Simulation summary

DFT-r2SCAN run on Tl3Sc2US6 in #12 finished: average atomic basin volume of thallium from Bader analysis = 29.2 Å3, average atomic basin volume of scandium from Bader analysis = 10.5 Å3, average atomic basin volume of uranium from Bader analysis = 20.6 Å3, average atomic basin volume of sulfur from Bader analysis = 28.0 Å3
DFT-r2SCAN run on V6AuAl in #200 finished: average atomic basin volume of vanadium from Bader analysis = 12.7 Å3, average atomic basin volume of gold from Bader analysis = 22.6 Å3, average atomic basin volume of aluminum from Bader analysis = 15.3 Å3
DFT-r2SCAN run on SmCu2Si2 in I4/mmm finished: average atomic basin volume of samarium from Bader analysis = 17.6 Å3, average atomic basin volume of copper from Bader analysis = 13.9 Å3, average atomic basin volume of silicon from Bader analysis = 17.2 Å3
DFT-r2SCAN run on Sr4MgRh in #15 finished: average atomic basin volume of strontium from Bader analysis = 28.8 Å3, average atomic basin volume of magnesium from Bader analysis = 71.5 Å3, average atomic basin volume of rhodium from Bader analysis = 40.7 Å3
r2SCAN+rVV10 run on Tl2Au2P2Se6 in #12 finished: average atomic basin volume of thallium from Bader analysis = 29.5 Å3, average atomic basin volume of gold from Bader analysis = 25.4 Å3, average atomic basin volume of phosphorus from Bader analysis = 14.6 Å3, average atomic basin volume of selenium from Bader analysis = 28.9 Å3
DFT-r2SCAN run on Y4AuPSe2 in P2/m finished: average atomic basin volume of yttrium from Bader analysis = 15.7 Å3, average atomic basin volume of gold from Bader analysis = 35.1 Å3, average atomic basin volume of phosphorus from Bader analysis = 31.5 Å3, average atomic basin volume of selenium from Bader analysis = 32.3 Å3
DFT-r2SCAN run on Y2Pt4Zn3Al in #115 finished: average atomic basin volume of yttrium from Bader analysis = 15.5 Å3, average atomic basin volume of platinum from Bader analysis = 25.7 Å3, average atomic basin volume of zinc from Bader analysis = 13.2 Å3, average atomic basin volume of aluminum from Bader analysis = 7.3 Å3
DFT-r2SCAN run on WNi12Ge3 in #123 finished: average atomic basin volume of tungsten from Bader analysis = 13.1 Å3, average atomic basin volume of nickel from Bader analysis = 10.7 Å3, average atomic basin volume of germanium from Bader analysis = 12.6 Å3
r2SCAN+rVV10 run on NaAgPb2I6 in #146 finished: average atomic basin volume of sodium from Bader analysis = 9.9 Å3, average atomic basin volume of silver from Bader analysis = 21.1 Å3, average atomic basin volume of lead from Bader analysis = 27.1 Å3, average atomic basin volume of iodine from Bader analysis = 49.4 Å3
DFT-r2SCAN run on SrPt2InSn in #129 finished: average atomic basin volume of strontium from Bader analysis = 19.3 Å3, average atomic basin volume of platinum from Bader analysis = 27.8 Å3, average atomic basin volume of indium from Bader analysis = 20.9 Å3, average atomic basin volume of tin from Bader analysis = 20.6 Å3
r2SCAN+rVV10 run on Ba2Ag2HfSe5 in #12 finished: average atomic basin volume of silver from Bader analysis = 20.8 Å3, average atomic basin volume of barium from Bader analysis = 26.1 Å3, average atomic basin volume of hafnium from Bader analysis = 13.9 Å3, average atomic basin volume of selenium from Bader analysis = 31.1 Å3
DFT-r2SCAN run on RbCrIO6 in #5 finished: average atomic basin volume of rubidium from Bader analysis = 27.0 Å3, average atomic basin volume of chromium from Bader analysis = 6.9 Å3, average atomic basin volume of iodine from Bader analysis = 8.8 Å3, average atomic basin volume of oxygen from Bader analysis = 15.3 Å3
DFT-r2SCAN run on Mg6ZrSn in #38 finished: average atomic basin volume of magnesium from Bader analysis = 12.7 Å3, average atomic basin volume of zirconium from Bader analysis = 47.6 Å3, average atomic basin volume of tin from Bader analysis = 47.9 Å3
DFT-r2SCAN run on Pd2PtTe4 in #12 finished: average atomic basin volume of palladium from Bader analysis = 18.3 Å3, average atomic basin volume of platinum from Bader analysis = 20.5 Å3, average atomic basin volume of tellurium from Bader analysis = 27.0 Å3
DFT-r2SCAN run on La4CuGa in #11 finished: average atomic basin volume of lanthanum from Bader analysis = 27.9 Å3, average atomic basin volume of copper from Bader analysis = 28.9 Å3, average atomic basin volume of gallium from Bader analysis = 32.2 Å3
r2SCAN+U+rVV10 run on PbMnIn2I6 in #146 finished: average atomic basin volume of lead from Bader analysis = 26.5 Å3, average atomic basin volume of manganese from Bader analysis = 13.7 Å3, average atomic basin volume of indium from Bader analysis = 34.8 Å3, average atomic basin volume of iodine from Bader analysis = 49.1 Å3